Simulation summary

GaAl2P3 (P3m1, no. 156) / LDA (remark: without LO-TO splitting) / ω_max(Γ): 448 cm^-1
Lu2Co2In (P4/mbm, no. 127) / PBE / maximum site-projected spin moment: 0.540 μB
CsCl-type MnAu / PBE / density of states within about 0.4 eV of the Fermi energy: 0.593 states/eV per atom / maximum site-projected spin moment: 3.880 μB [experimental value: MnAu (phase not stated): ordered moment = 4.6 μB (for Mn, neutron diffraction)]
TiSn3S8, nanosheet, on the lattice of ZrSn3S8 / WC / ionisation energy: 6.59 eV
HfZrAl3C4 (P-6m2, no. 187) / PET-OMat-S (machine-learned potential) / Hill-averaged shear modulus G_H: 145.5 GPa / E_VRH: 347.1 GPa / elastic tensor component C11: 390.2 GPa / elastic tensor component C12: 116.4 GPa / elastic tensor component C13: 87.96 GPa / elastic tensor component C33: 339.3 GPa
TiO2 (P6222) / GFN1-xTB (tight binding) / ΔE (vs. P3121 phase): 0.00 meV atom⁻¹
Sr3GeSe (P3m1, no. 156) / PBEsol / cell parameter a: 4.917 Å / c lattice constant: 8.022 Å / density: 4.097 g/cc / average distance from each atom to its closest neighbor: 3.101 Å
YZnSn (Ima2) / PBEsol / formation energy from the elements: -0.53 eV atom⁻¹
La2Ni5Ga5 (Amm2) / PBE / formation energy from the elements: -0.47 eV atom⁻¹
Pb2Cd2SSe3 (Pm, no. 6) / revPBE / calculated bandgap: 0.53 eV
Nb2S2TeSe (R3m, no. 160), -1.5% biaxial strain in the (0001) plane / PBE+D3(BJ) / volume: 20.2 Å³ per atom
Dy8Fe2Rh3B12 (C2/m, no. 12) / PBE / cell parameter a: 27.80 Å / b-axis lattice constant: 3.603 Å / c lattice constant: 7.331 Å / conventional unit cell angle β: 105.2 degrees
Zn5S2Se2Te (R3m, no. 160), +1.6% biaxial strain in the (10-10) plane / PET-MAD-S 1.6 (machine-learned potential) / ΔE vs. the undeformed cell: 4.154 meV atom⁻¹ / ⟨σ_∥⟩ (tension positive): 1.813 GPa
Ta5WN3 (Cm, no. 8), -3% biaxial strain in the (100) plane / PET-OMAD-S (machine-learned potential) / ΔE vs. the undeformed cell: 35.66 meV atom⁻¹ / ⟨σ_∥⟩ (tension positive): -16.00 GPa
Al4PAsSb2 (Cm, no. 8), +2% biaxial strain in the (100) plane / PBEsol / directionally averaged hole effective mass (harmonic mean): 0.195 mₑ / ΔE vs. the undeformed cell: 8.023 meV atom⁻¹ / ⟨σ_∥⟩ (tension positive): 2.499 GPa
In3GaP2As2 (Cm, no. 8), +4.5% biaxial strain in the (001) plane / PBEsol / ΔE vs. the undeformed cell: 30.40 meV atom⁻¹ / ⟨σ_∥⟩ (tension positive): 4.220 GPa